{"formula": "CaF2(111) surface", "case": "ligand transfer F* + Hacac → acac* + HF, which hands acac to a top Ca atom (originally bonded to 7 F), A = 1.52 nm² per surface cell", "xc": "ωB97M-V//r2SCAN+rVV10", "remark": "r2SCAN+rVV10 missed its lab check on barriers; a lower path may exist", "E(TS) − E(adsorbed state) [eV]": 0.84, "energy of the transition state relative to the isolated reactants [eV]": -0.06, "barrier for the reverse step, starting from the adsorbed products [eV]": 0.12, "max_(i<j) (E_j − E_i) along the reaction path, including desorption [eV]": 1.36}
{"formula": "the gas-phase ligand exchange MoI4 + BCl3 → MoClI3 + BCl2I", "xc": "PBE0-D3(BJ)//ωB97X-D3(BJ)", "remark": "not checked against measurements", "relative enthalpy of the triplet transition state for step 1 of 2 at 298 K (separated reactants = 0) [kJ/mol]": 7.5}